We ran scalar-relativistic r2SCAN on an isolated pair of neutral Br and Pb atoms (lowest electronic state found, classical scattering by the repulsive part of the potential, by centre-of-mass energy) (remark: not checked against measurements) and found that its cross section for momentum transfer at an energy of 100 eV is 5.37 Å², its cross section for momentum transfer at an energy of 300 eV is 3.43 Å², its cross section for momentum transfer at an energy of 1000 eV is 1.95 Å² and its cross section for momentum transfer at an energy of 3000 eV is 1.07 Å².

When an isolated pair of neutral He and Cu atoms (lowest electronic state found, classical scattering by the repulsive part of the potential, by centre-of-mass energy) is calculated with scalar-relativistic CCSD(T) (remark: not checked against measurements), the cross section for momentum transfer at an energy of 100 eV is 1.15 Å², the cross section for momentum transfer at an energy of 300 eV is 0.558 Å², the cross section for momentum transfer at an energy of 1000 eV is 0.224 Å² and the cross section for momentum transfer at an energy of 3000 eV is 0.0810 Å².

When an isolated neutral Co–Br atom pair (lowest-energy electronic solution found, classical scattering integral over the repulsive part of the pair potential, energy as E_CM) is calculated with scalar-relativistic Hartree-Fock (remark: not checked against measurements), the cross section for momentum transfer at an energy of 100 eV is 3.82 Å², the cross section for momentum transfer at an energy of 300 eV is 2.36 Å², the cross section for momentum transfer at an energy of 1000 eV is 1.28 Å² and the cross section for momentum transfer at an energy of 3000 eV is 0.648 Å².

When an isolated pair of neutral Mn and Br atoms (lowest electronic state found, classical scattering by the repulsive part of the potential, by centre-of-mass energy) is calculated with scalar-relativistic PBE0 (remark: not checked against measurements), the cross section for momentum transfer at an energy of 100 eV is 3.86 Å², the cross section for momentum transfer at an energy of 300 eV is 2.38 Å², the cross section for momentum transfer at an energy of 1000 eV is 1.26 Å² and the cross section for momentum transfer at an energy of 3000 eV is 0.623 Å².

When an isolated neutral La–Ir atom pair (lowest-energy electronic solution found, classical scattering integral over the repulsive part of the pair potential, energy as E_CM) is calculated with scalar-relativistic LDA (remark: not checked against measurements), the cross section for momentum transfer at an energy of 100 eV is 5.27 Å², the cross section for momentum transfer at an energy of 300 eV is 3.68 Å², the cross section for momentum transfer at an energy of 1000 eV is 2.22 Å² and the cross section for momentum transfer at an energy of 3000 eV is 1.26 Å².

When an isolated neutral H–Ba atom pair (lowest-energy electronic solution found, classical scattering integral over the repulsive part of the pair potential, energy as E_CM) is calculated with scalar-relativistic Hartree-Fock (remark: not checked against measurements), the cross section for momentum transfer at an energy of 100 eV is 1.44 Å², the cross section for momentum transfer at an energy of 300 eV is 0.638 Å², the cross section for momentum transfer at an energy of 1000 eV is 0.226 Å² and the cross section for momentum transfer at an energy of 3000 eV is 0.0731 Å².

When an isolated neutral Be–W atom pair (lowest-energy electronic solution found, classical scattering integral over the repulsive part of the pair potential, energy as E_CM) is calculated with scalar-relativistic ωB97M-V (remark: not checked against measurements), the cross section for momentum transfer at an energy of 100 eV is 2.35 Å², the cross section for momentum transfer at an energy of 300 eV is 1.33 Å², the cross section for momentum transfer at an energy of 1000 eV is 0.621 Å² and the cross section for momentum transfer at an energy of 3000 eV is 0.274 Å².

When an isolated neutral He–W atom pair (lowest-energy electronic solution found, classical scattering integral over the repulsive part of the pair potential, energy as E_CM) is calculated with scalar-relativistic CCSD(T) (remark: not checked against measurements), the cross section for momentum transfer at an energy of 100 eV is 1.72 Å², the cross section for momentum transfer at an energy of 300 eV is 0.900 Å², the cross section for momentum transfer at an energy of 1000 eV is 0.388 Å² and the cross section for momentum transfer at an energy of 3000 eV is 0.156 Å².

When an isolated neutral Sr–Mo atom pair (lowest-energy electronic solution found, classical scattering integral over the repulsive part of the pair potential, energy as E_CM) is calculated with scalar-relativistic MP2 (remark: not checked against measurements; less sure, as one determinant describes the pair poorly), the cross section for momentum transfer at an energy of 100 eV is 4.78 Å², the cross section for momentum transfer at an energy of 300 eV is 3.06 Å², the cross section for momentum transfer at an energy of 1000 eV is 1.67 Å² and the cross section for momentum transfer at an energy of 3000 eV is 0.866 Å².

We ran scalar-relativistic ωB97M-V on an isolated neutral Kr–Ba atom pair (lowest-energy electronic solution found, classical scattering integral over the repulsive part of the pair potential, energy as E_CM) (remark: not checked against measurements) and found that its cross section for momentum transfer at an energy of 100 eV is 6.07 Å², its cross section for momentum transfer at an energy of 300 eV is 3.57 Å², its cross section for momentum transfer at an energy of 1000 eV is 1.87 Å² and its cross section for momentum transfer at an energy of 3000 eV is 0.982 Å².

When an isolated neutral Hf–Re atom pair (lowest-energy electronic solution found, classical scattering integral over the repulsive part of the pair potential, energy as E_CM) is calculated with scalar-relativistic ωB97M-V (remark: not checked against measurements), the cross section for momentum transfer at an energy of 100 eV is 4.94 Å², the cross section for momentum transfer at an energy of 300 eV is 3.41 Å², the cross section for momentum transfer at an energy of 1000 eV is 2.10 Å² and the cross section for momentum transfer at an energy of 3000 eV is 1.25 Å².

When an isolated neutral H–Cl atom pair (lowest-energy electronic solution found, classical scattering integral over the repulsive part of the pair potential, energy as E_CM) is calculated with scalar-relativistic PBE0 (remark: not checked against measurements), the cross section for momentum transfer at an energy of 100 eV is 0.732 Å², the cross section for momentum transfer at an energy of 300 eV is 0.299 Å², the cross section for momentum transfer at an energy of 1000 eV is 0.0834 Å² and the cross section for momentum transfer at an energy of 3000 eV is 0.0216 Å².

We ran scalar-relativistic CCSD(T) on an isolated neutral Sc–Pd atom pair (lowest-energy electronic solution found, classical scattering integral over the repulsive part of the pair potential, energy as E_CM) (remark: not checked against measurements) and found that its cross section for momentum transfer at an energy of 100 eV is 3.82 Å², its cross section for momentum transfer at an energy of 300 eV is 2.42 Å², its cross section for momentum transfer at an energy of 1000 eV is 1.36 Å² and its cross section for momentum transfer at an energy of 3000 eV is 0.689 Å².

When an isolated pair of neutral Be and Se atoms (lowest electronic state found, classical scattering by the repulsive part of the potential, by centre-of-mass energy) is calculated with scalar-relativistic PBE0 (remark: not checked against measurements), the cross section for momentum transfer at an energy of 100 eV is 2.04 Å², the cross section for momentum transfer at an energy of 300 eV is 1.06 Å², the cross section for momentum transfer at an energy of 1000 eV is 0.457 Å² and the cross section for momentum transfer at an energy of 3000 eV is 0.174 Å².

We ran scalar-relativistic CCSD(T) on an isolated neutral F–Pt atom pair (lowest-energy electronic solution found, classical scattering integral over the repulsive part of the pair potential, energy as E_CM) (remark: not checked against measurements) and found that its cross section for momentum transfer at an energy of 100 eV is 3.11 Å², its cross section for momentum transfer at an energy of 300 eV is 1.92 Å², its cross section for momentum transfer at an energy of 1000 eV is 1.02 Å² and its cross section for momentum transfer at an energy of 3000 eV is 0.503 Å².

We ran scalar-relativistic PBE0 on an isolated neutral Sc–Fe atom pair (lowest-energy electronic solution found, classical scattering integral over the repulsive part of the pair potential, energy as E_CM) (remark: not checked against measurements) and found that its cross section for momentum transfer at an energy of 100 eV is 2.83 Å², its cross section for momentum transfer at an energy of 300 eV is 1.77 Å², its cross section for momentum transfer at an energy of 1000 eV is 0.984 Å² and its cross section for momentum transfer at an energy of 3000 eV is 0.486 Å².

We ran scalar-relativistic CCSD(T) on an isolated neutral B–C atom pair (lowest-energy electronic solution found, classical scattering integral over the repulsive part of the pair potential, energy as E_CM) (remark: not checked against measurements; less sure, as one determinant describes the pair poorly) and found that its cross section for momentum transfer at an energy of 100 eV is 1.06 Å², its cross section for momentum transfer at an energy of 300 eV is 0.451 Å², its cross section for momentum transfer at an energy of 1000 eV is 0.156 Å² and its cross section for momentum transfer at an energy of 3000 eV is 0.0470 Å².

We ran scalar-relativistic Hartree-Fock on an isolated neutral Zr–Lu atom pair (lowest-energy electronic solution found, classical scattering integral over the repulsive part of the pair potential, energy as E_CM) (remark: not checked against measurements) and found that its cross section for momentum transfer at an energy of 100 eV is 5.02 Å², its cross section for momentum transfer at an energy of 300 eV is 3.21 Å², its cross section for momentum transfer at an energy of 1000 eV is 1.83 Å² and its cross section for momentum transfer at an energy of 3000 eV is 1.02 Å².

We ran scalar-relativistic MP2 on an isolated neutral Zn–Kr atom pair (lowest-energy electronic solution found, classical scattering integral over the repulsive part of the pair potential, energy as E_CM) (remark: not checked against measurements) and found that its cross section for momentum transfer at an energy of 100 eV is 3.96 Å², its cross section for momentum transfer at an energy of 300 eV is 2.43 Å², its cross section for momentum transfer at an energy of 1000 eV is 1.37 Å² and its cross section for momentum transfer at an energy of 3000 eV is 0.709 Å².

When an isolated neutral O–Re atom pair (lowest-energy electronic solution found, classical scattering integral over the repulsive part of the pair potential, energy as E_CM) is calculated with scalar-relativistic MP2 (remark: not checked against measurements), the cross section for momentum transfer at an energy of 100 eV is 2.70 Å², the cross section for momentum transfer at an energy of 300 eV is 1.72 Å², the cross section for momentum transfer at an energy of 1000 eV is 0.921 Å² and the cross section for momentum transfer at an energy of 3000 eV is 0.449 Å².

When an isolated neutral Mg–Pb atom pair (lowest-energy electronic solution found, classical scattering integral over the repulsive part of the pair potential, energy as E_CM) is calculated with scalar-relativistic Hartree-Fock (remark: not checked against measurements), the cross section for momentum transfer at an energy of 100 eV is 4.17 Å², the cross section for momentum transfer at an energy of 300 eV is 2.53 Å², the cross section for momentum transfer at an energy of 1000 eV is 1.28 Å² and the cross section for momentum transfer at an energy of 3000 eV is 0.638 Å².

When an isolated neutral C–Cl atom pair (lowest-energy electronic solution found, classical scattering integral over the repulsive part of the pair potential, energy as E_CM) is calculated with scalar-relativistic ωB97M-V (remark: not checked against measurements), the cross section for momentum transfer at an energy of 100 eV is 2.01 Å², the cross section for momentum transfer at an energy of 300 eV is 1.06 Å², the cross section for momentum transfer at an energy of 1000 eV is 0.423 Å² and the cross section for momentum transfer at an energy of 3000 eV is 0.161 Å².

We ran scalar-relativistic Hartree-Fock on an isolated neutral Se–Rb atom pair (lowest-energy electronic solution found, classical scattering integral over the repulsive part of the pair potential, energy as E_CM) (remark: not checked against measurements) and found that its cross section for momentum transfer at an energy of 100 eV is 4.77 Å², its cross section for momentum transfer at an energy of 300 eV is 2.83 Å², its cross section for momentum transfer at an energy of 1000 eV is 1.48 Å² and its cross section for momentum transfer at an energy of 3000 eV is 0.775 Å².

When an isolated neutral Kr–Au atom pair (lowest-energy electronic solution found, classical scattering integral over the repulsive part of the pair potential, energy as E_CM) is calculated with scalar-relativistic r2SCAN (remark: not checked against measurements), the cross section for momentum transfer at an energy of 100 eV is 5.10 Å², the cross section for momentum transfer at an energy of 300 eV is 3.32 Å², the cross section for momentum transfer at an energy of 1000 eV is 1.91 Å² and the cross section for momentum transfer at an energy of 3000 eV is 1.05 Å².

We ran scalar-relativistic Hartree-Fock on an isolated neutral Rh–I atom pair (lowest-energy electronic solution found, classical scattering integral over the repulsive part of the pair potential, energy as E_CM) (remark: not checked against measurements) and found that its cross section for momentum transfer at an energy of 100 eV is 5.49 Å², its cross section for momentum transfer at an energy of 300 eV is 3.57 Å², its cross section for momentum transfer at an energy of 1000 eV is 1.99 Å² and its cross section for momentum transfer at an energy of 3000 eV is 1.08 Å².

We ran scalar-relativistic Hartree-Fock on an isolated neutral Si–Sr atom pair (lowest-energy electronic solution found, classical scattering integral over the repulsive part of the pair potential, energy as E_CM) (remark: not checked against measurements) and found that its cross section for momentum transfer at an energy of 100 eV is 4.08 Å², its cross section for momentum transfer at an energy of 300 eV is 2.28 Å², its cross section for momentum transfer at an energy of 1000 eV is 1.07 Å² and its cross section for momentum transfer at an energy of 3000 eV is 0.500 Å².

When an isolated pair of neutral Ne and Bi atoms (lowest electronic state found, classical scattering by the repulsive part of the potential, by centre-of-mass energy) is calculated with scalar-relativistic PBE0 (remark: not checked against measurements), the cross section for momentum transfer at an energy of 100 eV is 3.80 Å², the cross section for momentum transfer at an energy of 300 eV is 2.31 Å², the cross section for momentum transfer at an energy of 1000 eV is 1.17 Å² and the cross section for momentum transfer at an energy of 3000 eV is 0.578 Å².

When an isolated pair of neutral Ni and Re atoms (lowest electronic state found, classical scattering by the repulsive part of the potential, by centre-of-mass energy) is calculated with scalar-relativistic r2SCAN (remark: not checked against measurements), the cross section for momentum transfer at an energy of 100 eV is 4.03 Å², the cross section for momentum transfer at an energy of 300 eV is 2.67 Å², the cross section for momentum transfer at an energy of 1000 eV is 1.57 Å² and the cross section for momentum transfer at an energy of 3000 eV is 0.887 Å².

When a homonuclear pair of neutral oxygen atoms in isolation (lowest-energy electronic solution found, classical scattering integral over the repulsive part of the pair potential, energy as E_CM) is calculated with scalar-relativistic ωB97M-V (remark: not checked against measurements; the basis may hold a barely bound electron too tightly), the cross section for momentum transfer at an energy of 100 eV is 1.22 Å², the cross section for momentum transfer at an energy of 300 eV is 0.696 Å², the cross section for momentum transfer at an energy of 1000 eV is 0.295 Å² and the cross section for momentum transfer at an energy of 3000 eV is 0.101 Å².

We ran scalar-relativistic LDA on an isolated neutral He–Os atom pair (lowest-energy electronic solution found, classical scattering integral over the repulsive part of the pair potential, energy as E_CM) (remark: not checked against measurements) and found that its cross section for momentum transfer at an energy of 100 eV is 1.67 Å², its cross section for momentum transfer at an energy of 300 eV is 0.902 Å², its cross section for momentum transfer at an energy of 1000 eV is 0.395 Å² and its cross section for momentum transfer at an energy of 3000 eV is 0.159 Å².

When an isolated pair of neutral Ni and Ba atoms (lowest electronic state found, classical scattering by the repulsive part of the potential, by centre-of-mass energy) is calculated with scalar-relativistic PBE0 (remark: not checked against measurements), the cross section for momentum transfer at an energy of 100 eV is 4.17 Å², the cross section for momentum transfer at an energy of 300 eV is 2.73 Å², the cross section for momentum transfer at an energy of 1000 eV is 1.56 Å² and the cross section for momentum transfer at an energy of 3000 eV is 0.830 Å².

We ran scalar-relativistic LDA on a homonuclear pair of neutral cadmium atoms in isolation (lowest-energy electronic solution found, classical scattering integral over the repulsive part of the pair potential, energy as E_CM) (remark: not checked against measurements) and found that its cross section for momentum transfer at an energy of 100 eV is 5.41 Å², its cross section for momentum transfer at an energy of 300 eV is 3.48 Å², its cross section for momentum transfer at an energy of 1000 eV is 1.94 Å² and its cross section for momentum transfer at an energy of 3000 eV is 1.06 Å².